Computed values

binary-encounter-Bethe (BEB) theory on Hartree-Fock orbitals with an ωB97M-V threshold run on gaseous Mn(MeCp)(CO)2, name: dicarbonyl(methylcyclopentadienyl)manganese (remark: not checked against measurements; a ground state's spin is unsure) finished: total ionization cross section at an incident electron energy of 8 eV = 0.209 Å², total ionization cross section at an incident electron energy of 10 eV = 0.810 Å², total ionization cross section at an incident electron energy of 12 eV = 1.72 Å², total ionization cross section at an incident electron energy of 15 eV = 3.07 Å²
rev-vdW-DF2 run on Co(CO) adsorbed on Al/Co-terminated CoAl(110) precovered with 5.5 AlCl per nm², 0.91 nm² cell (remark: this method missed its lab check on clean surfaces) finished: formation energy ΔEf with respect to solid cobalt and gaseous CH₄, H₂O and H₂ = 1.20 eV, shift in adsorption energy vs. the clean surface (positive if weaker) = -0.74 eV